Task: estimate the r2SCAN with HSE06 band edges result for a N-for-O substitution in LuBi3O6 (lutetium bismuth oxide) (R-3) (18f lattice site located at 0.05, 0.2, 0.39) (remark: further charges may be stable).
Answer: transition level ε(+1/-1) measured from the VBM 0.96 eV and transition level ε(+1/-1) measured down from the CBM 2.49 eV

Task: estimate the hybrid DFT (HSE06) result for a H interstitial in BaMg(CO3)2 (R-3).
Answer: transition level ε(+1/-1) measured from the VBM 3.17 eV and transition level ε(+1/-1) measured down from the CBM 3.08 eV

Q: What does r2SCAN with HSE06 band edges give for a N-for-O substitution in CaSe2O5 (Pbca) (multiplicity 8, Wyckoff letter c, fractional position 0.24, 0.13, 0.77)?
A: The transition level ε(+3/+2) measured from the VBM is 0.40 eV, the transition level ε(+3/+2) measured down from the CBM is 4.50 eV, the transition level ε(+2/+1) measured from the VBM is 0.50 eV, the transition level ε(+2/+1) measured down from the CBM is 4.40 eV, the transition level ε(+1/0) measured from the VBM is 0.94 eV and the donor ionization energy (+1/0) is 3.96 eV.

Q: What does hybrid DFT (HSE06) give for a Bi-for-Ga substitution in ZnInGaO4 (zinc indium gallium oxide) (R3m) (remark: further charges may be stable)?
A: The transition level ε(+2/+1) measured from the VBM is 1.03 eV, the transition level ε(+2/+1) measured down from the CBM is 2.00 eV, the transition level ε(+1/0) measured from the VBM is 1.46 eV and the donor ionization energy (+1/0) is 1.57 eV.

Task: estimate the hybrid DFT (HSE06) result for an Al-site vacancy adjacent to a C-for-Al substitution in corundum (Al2O3) (remark: C_Al–v_Al(-4) may not be converged; C_Al–v_Al(-5) may not be converged).
Answer: transition level ε(-4/-5) measured from the VBM 6.95 eV and transition level ε(-4/-5) measured down from the CBM 1.16 eV

Task: estimate the DD-RSH-CAM result for In on Cd's site in CdZnO2 (Pna21).
Answer: transition level ε(+1/0) measured from the VBM 2.44 eV and donor ionization energy (+1/0) 0.02 eV

Task: estimate the hybrid DFT (HSE06) result for Ge on La's site in LaGeBO5 (P31).
Answer: transition level ε(+1/-1) measured from the VBM 1.97 eV and transition level ε(+1/-1) measured down from the CBM 4.12 eV

Q: What does hybrid DFT (HSE06) give for O on F's site in Ag2Zn3F8 (C2/m) (site 4i at 0.1 0 0.67) (remark: further charges may be stable)?
A: The acceptor ionization energy (0/-1) is 1.38 eV and the transition level ε(0/-1) measured down from the CBM is 2.21 eV.

Task: estimate the r2SCAN+rVV10 with HSE06 band edges result for interstitial Cd in RbCdCl3 (Pnma) (remark: further charges may be stable).
Answer: transition level ε(+2/0) measured from the VBM 3.13 eV and transition level ε(+2/0) measured down from the CBM 1.99 eV

Task: estimate the r2SCAN with HSE06 band edges result for a Dy-site vacancy in Dy3AgGeS7 (P63) (remark: further charges may be stable; 4f levels left out).
Answer: transition level ε(+3/+1) measured from the VBM 0.15 eV, transition level ε(+3/+1) measured down from the CBM 2.78 eV, transition level ε(+1/-1) measured from the VBM 0.65 eV, transition level ε(+1/-1) measured down from the CBM 2.27 eV, transition level ε(-2/-3) measured from the VBM 1.12 eV and transition level ε(-2/-3) measured down from the CBM 1.81 eV

Q: What does r2SCAN with HSE06 band edges give for Ti on the Zn site in defect spinel Zn2Ti3O8 (remark: further charges may be stable)?
A: The transition level ε(+2/+1) measured from the VBM is 3.92 eV and the transition level ε(+2/+1) measured down from the CBM is 0.50 eV.

Task: estimate the DFT (r2SCAN) result for N on O's site in ZrSiO4 (I41/amd) (remark: the host may rearrange around N_O(+4)).
Answer: transition level ε(+4/+2) measured from the VBM 0.14 eV

Q: What does r2SCAN with HSE06 band edges give for a Ge-for-As substitution in Ta4Co5As5 (tantalum cobalt arsenide) (I-4) (at (x, y, z) = (0.09, 0.21, 0.75), Wyckoff 8g)?
A: The transition level ε(+1/0) measured from the VBM is 0.73 eV, the donor ionization energy (+1/0) is 1.16 eV, the acceptor ionization energy (0/-1) is 0.87 eV and the transition level ε(0/-1) measured down from the CBM is 1.02 eV.

Task: estimate the hybrid DFT (HSE06) result for an Al-for-Si substitution in BaGeSi3O9 (P-6c2) (remark: further charges may be stable).
Answer: acceptor ionization energy (0/-1) 1.08 eV and transition level ε(0/-1) measured down from the CBM 4.91 eV

Task: estimate the hybrid DFT (HSE06) result for N on the Ga site in wurtzite GaN.
Answer: transition level ε(+2/+1) measured from the VBM 0.80 eV, transition level ε(+2/+1) measured down from the CBM 2.39 eV, transition level ε(+1/0) measured from the VBM 2.03 eV and donor ionization energy (+1/0) 1.17 eV

Task: estimate the r2SCAN with HSE06 band edges result for F on O's site in Bi2Ti4O11 (C2/c) (site 8f at 0.18 0.26 0.72) (remark: further charges may be stable).
Answer: transition level ε(+1/0) measured from the VBM 3.54 eV and donor ionization energy (+1/0) 0.06 eV

Task: estimate the hybrid DFT (HSE06) result for a Tb-for-Hg substitution in HgCd2SeS2 (Cmc21) (remark: 4f levels left out).
Answer: transition level ε(+1/0) measured from the VBM 1.38 eV and donor ionization energy (+1/0) 0.01 eV

Q: What does DD-RSH-CAM give for Y on the Mg site in Y2MgSe4 spinel?
A: The transition level ε(+1/0) measured from the VBM is 2.63 eV and the donor ionization energy (+1/0) is 0.04 eV.

Q: What does DD-RSH-CAM give for a N-for-Se substitution in Ag2GaAlSe4 (silver gallium aluminum selenide) (I-4)?
A: The acceptor ionization energy (0/-1) is 0.43 eV and the transition level ε(0/-1) measured down from the CBM is 1.98 eV.

Task: estimate the r2SCAN with HSE06 band edges result for a Si self-interstitial in moganite (SiO2) (remark: further charges may be stable).
Answer: transition level ε(+4/+2) measured from the VBM 1.41 eV, transition level ε(+4/+2) measured down from the CBM 6.37 eV, transition level ε(+2/0) measured from the VBM 4.08 eV, transition level ε(+2/0) measured down from the CBM 3.70 eV, acceptor ionization energy (0/-1) 5.39 eV and transition level ε(0/-1) measured down from the CBM 2.38 eV

Q: What does DD-RSH-CAM give for Te on the Zn site in Cd2ZnTe3 (cadmium zinc telluride) (Cc)?
A: The transition level ε(+2/+1) measured from the VBM is 0.30 eV, the transition level ε(+2/+1) measured down from the CBM is 1.89 eV, the transition level ε(+1/0) measured from the VBM is 0.72 eV, the donor ionization energy (+1/0) is 1.46 eV, the acceptor ionization energy (0/-1) is 1.56 eV and the transition level ε(0/-1) measured down from the CBM is 0.62 eV.

Q: What does hybrid DFT (HSE06) give for N on the Ga site in Ga3AlN4 (gallium aluminum nitride) (P-43m)?
A: The transition level ε(+2/+1) measured from the VBM is 1.00 eV, the transition level ε(+2/+1) measured down from the CBM is 2.63 eV, the transition level ε(+1/0) measured from the VBM is 2.11 eV, the donor ionization energy (+1/0) is 1.52 eV, the acceptor ionization energy (0/-1) is 2.40 eV and the transition level ε(0/-1) measured down from the CBM is 1.23 eV.

Q: What does hybrid DFT (HSE06) give for an In-site vacancy in In3GaP4 (indium gallium phosphide) (P-43m)?
A: The transition level ε(+3/+1) measured from the VBM is 0.37 eV, the transition level ε(+3/+1) measured down from the CBM is 1.20 eV, the transition level ε(+1/-3) measured from the VBM is 1.15 eV and the transition level ε(+1/-3) measured down from the CBM is 0.42 eV.

Task: estimate the hybrid DFT (HSE06) result for Ge on As's site in Sr3Si2As4 (C2/c) (site 8f at 0.25 0.2 0.28) (remark: further charges may be stable).
Answer: acceptor ionization energy (0/-1) 0.75 eV and transition level ε(0/-1) measured down from the CBM 0.74 eV

Task: estimate the DD-RSH-CAM result for an O-site vacancy in cubic La2O3.
Answer: transition level ε(+2/+1) measured from the VBM 3.93 eV, transition level ε(+2/+1) measured down from the CBM 2.29 eV, transition level ε(+1/0) measured from the VBM 5.06 eV, donor ionization energy (+1/0) 1.15 eV, acceptor ionization energy (0/-1) 5.46 eV and transition level ε(0/-1) measured down from the CBM 0.76 eV

Q: What does DD-RSH-CAM give for a Mg-for-Ga substitution in chalcopyrite Ga2AsP?
A: The acceptor ionization energy (0/-1) is 0.04 eV and the transition level ε(0/-1) measured down from the CBM is 2.09 eV.

Task: estimate the hybrid DFT (HSE06) result for an O-site vacancy in HfZr3O8 (hafnium zirconium oxide) (P1) (site 1a: 0.34 0.36 0.4) (remark: further charges may be stable).
Answer: transition level ε(+2/+1) measured from the VBM 3.65 eV, transition level ε(+2/+1) measured down from the CBM 1.91 eV, transition level ε(+1/0) measured from the VBM 4.08 eV, donor ionization energy (+1/0) 1.48 eV, transition level ε(0/-2) measured from the VBM 5.03 eV and transition level ε(0/-2) measured down from the CBM 0.52 eV

Task: estimate the r2SCAN with HSE06 band edges result for La on Ba's site in BaSr2O3 (P-3m1) (remark: further charges may be stable).
Answer: transition level ε(+1/0) measured from the VBM 4.14 eV and donor ionization energy (+1/0) 0.01 eV

Task: estimate the DD-RSH-CAM result for S on Cl's site in Ba(NO3)Cl (Pnma) (remark: further charges may be stable).
Answer: transition level ε(+3/+2) measured from the VBM 1.71 eV, transition level ε(+3/+2) measured down from the CBM 5.36 eV, transition level ε(+2/+1) measured from the VBM 1.82 eV, transition level ε(+2/+1) measured down from the CBM 5.25 eV, transition level ε(+1/0) measured from the VBM 3.60 eV and donor ionization energy (+1/0) 3.47 eV

Q: What does hybrid DFT (HSE06) give for a Ti-for-Si substitution adjacent to an O-for-C substitution in 4H-SiC?
A: The transition level ε(+2/+1) measured from the VBM is 1.57 eV, the transition level ε(+2/+1) measured down from the CBM is 1.57 eV, the transition level ε(+1/0) measured from the VBM is 2.28 eV, the donor ionization energy (+1/0) is 0.86 eV, the acceptor ionization energy (0/-1) is 2.62 eV and the transition level ε(0/-1) measured down from the CBM is 0.52 eV.

Task: estimate the r2SCAN with HSE06 band edges result for a Si-site vacancy in cuspidine (Ca4Si2O7F2) (4e Wyckoff site, (x, y, z) = (0.23, 0.19, 0.63)).
Answer: transition level ε(+3/+2) measured from the VBM 0.24 eV, transition level ε(+3/+2) measured down from the CBM 6.21 eV, transition level ε(+2/+1) measured from the VBM 0.98 eV, transition level ε(+2/+1) measured down from the CBM 5.47 eV, transition level ε(+1/0) measured from the VBM 2.08 eV and donor ionization energy (+1/0) 4.38 eV

Task: estimate the PBE0 result for a W-for-Hf substitution adjacent to a Mg-for-Hf substitution in HfZrO4 (hafnium zirconium oxide) (Pc) (ordered alloy) (remark: the host may rearrange around Mg_Hf–W_Hf(+2)).
Answer: transition level ε(+2/+1) measured from the VBM 1.13 eV